Simulation summary

hexagonal Zr3NiAu2Al3 (P-62m, hexagonal) by r2SCAN -> Zr 4d PDOS per atom integrated over occupied states 3.1, DOS-weighted average of E − EF over occupied Zr 4d states -2.25 eV, Ni 3d PDOS per atom integrated over occupied states 8.8, DOS-weighted average of E − EF over occupied Ni 3d states -2.55 eV, Au 5d PDOS per atom integrated over occupied states 9.4, DOS-weighted average of E − EF over occupied Au 5d states -5.75 eV
In6Ga (C2/m) by r2SCAN -> Ga 4p PDOS per atom integrated over occupied states 1.9, DOS-weighted average of E − EF over occupied Ga 4p states -3.30 eV
Ba2Cu(PO4)2 (C2/m) by r2SCAN -> O 2p PDOS per atom integrated over occupied states 5.1, oxygen 2p band centre (filled states only, valence band top at zero) -2.95 eV
tetragonal YPt2Zn4 (P42/mnm, tetragonal) by r2SCAN -> Y 4d PDOS per atom integrated over occupied states 2.2, DOS-weighted average of E − EF over occupied Y 4d states -3.11 eV, Pt 5d PDOS per atom integrated over occupied states 9.3, DOS-weighted average of E − EF over occupied Pt 5d states -3.57 eV, Zn 3d PDOS per atom integrated over occupied states 10, DOS-weighted average of E − EF over occupied Zn 3d states -7.53 eV
orthorhombic Sr2CdBiSb (Cmc21, orthorhombic) by r2SCAN+rVV10 -> Cd 4d PDOS per atom integrated over occupied states 10, cadmium 4d band centre (filled states only, valence band top at zero) -9.00 eV, Bi 6s PDOS per atom integrated over occupied states 1.8, bismuth 6s band centre (filled states only, valence band top at zero) -10.51 eV, Bi 6p PDOS per atom integrated over occupied states 4.7, bismuth 6p band centre (filled states only, valence band top at zero) -1.67 eV
monoclinic RhICl2 (C2/m, monoclinic) by r2SCAN+rVV10 -> Rh 4d PDOS per atom integrated over occupied states 7.8, rhodium 4d band centre (filled states only, valence band top at zero) -2.58 eV, I 5p PDOS per atom integrated over occupied states 4.9, iodine 5p band centre (filled states only, valence band top at zero) -2.56 eV, Cl 3p PDOS per atom integrated over occupied states 5.3, chlorine 3p band centre (filled states only, valence band top at zero) -3.67 eV
Li2Fe2Mo3O12 (Pbcn) by r2SCAN+U -> Fe 3d PDOS per atom integrated over occupied states 6.1, iron 3d band centre (filled states only, valence band top at zero) -3.39 eV, Mo 4d PDOS per atom integrated over occupied states 3.4, molybdenum 4d band centre (filled states only, valence band top at zero) -5.70 eV, O 2p PDOS per atom integrated over occupied states 4.9, oxygen 2p band centre (filled states only, valence band top at zero) -4.13 eV
trigonal Sn2VF6 (P-3m1, trigonal) by r2SCAN+U -> Sn 5s PDOS per atom integrated over occupied states 1.7, tin 5s band centre (filled states only, valence band top at zero) -5.36 eV, Sn 5p PDOS per atom integrated over occupied states 0.9, tin 5p band centre (filled states only, valence band top at zero) -5.70 eV, V 3d PDOS per atom integrated over occupied states 3.4, vanadium 3d band centre (filled states only, valence band top at zero) -0.56 eV
triclinic CsHg2AuBr8 (P-1, triclinic) by r2SCAN+rVV10 -> Cs 5p PDOS per atom integrated over occupied states 6.0, cesium 5p band centre (filled states only, valence band top at zero) -6.89 eV, Hg 5d PDOS per atom integrated over occupied states 9.9, mercury 5d band centre (filled states only, valence band top at zero) -5.78 eV, Au 5d PDOS per atom integrated over occupied states 9.2, gold 5d band centre (filled states only, valence band top at zero) -3.74 eV
tetragonal Mg5Ag3 (I4/mcm, tetragonal) by r2SCAN -> Ag 4d PDOS per atom integrated over occupied states 9.9, DOS-weighted average of E − EF over occupied Ag 4d states -5.47 eV
trigonal RbAlMo2O8 (P-3m1, trigonal) by r2SCAN -> Rb 4p PDOS per atom integrated over occupied states 6.0, rubidium 4p band centre (filled states only, valence band top at zero) -8.06 eV, Al 3p PDOS per atom integrated over occupied states 0.6, aluminum 3p band centre (filled states only, valence band top at zero) -4.40 eV, Mo 4d PDOS per atom integrated over occupied states 3.4, molybdenum 4d band centre (filled states only, valence band top at zero) -3.68 eV
monoclinic C21H17NO (P21, monoclinic) by r2SCAN+rVV10 -> C 2p PDOS per atom integrated over occupied states 2.8, carbon 2p band centre (filled states only, valence band top at zero) -4.64 eV, H 1s PDOS per atom integrated over occupied states 0.7, hydrogen 1s band centre (filled states only, valence band top at zero) -5.52 eV, O 2p PDOS per atom integrated over occupied states 4.7, oxygen 2p band centre (filled states only, valence band top at zero) -2.75 eV
orthorhombic Ba2Pt9Ga16 (Immm, orthorhombic) by r2SCAN -> Ga 4p PDOS per atom integrated over occupied states 2.1, DOS-weighted average of E − EF over occupied Ga 4p states -4.01 eV
SrThF6 (Fm-3m) by r2SCAN -> Th 6d PDOS per atom integrated over occupied states 1.1, thorium 6d band centre (filled states only, valence band top at zero) -1.48 eV, Th 5f PDOS per atom integrated over occupied states 0.6, thorium 5f band centre (filled states only, valence band top at zero) -0.81 eV, F 2p PDOS per atom integrated over occupied states 5.6, fluorine 2p band centre (filled states only, valence band top at zero) -0.82 eV
Mg4Pd5Cu (P4/mmm) by r2SCAN -> Pd 4d PDOS per atom integrated over occupied states 9.6, DOS-weighted average of E − EF over occupied Pd 4d states -3.21 eV, Cu 3d PDOS per atom integrated over occupied states 9.8, DOS-weighted average of E − EF over occupied Cu 3d states -2.23 eV
monoclinic IrCu2Zn2 (C2/c, monoclinic) by r2SCAN -> Ir 5d PDOS per atom integrated over occupied states 8.6, DOS-weighted average of E − EF over occupied Ir 5d states -2.51 eV, Cu 3d PDOS per atom integrated over occupied states 9.8, DOS-weighted average of E − EF over occupied Cu 3d states -2.99 eV, Zn 3d PDOS per atom integrated over occupied states 10, DOS-weighted average of E − EF over occupied Zn 3d states -7.43 eV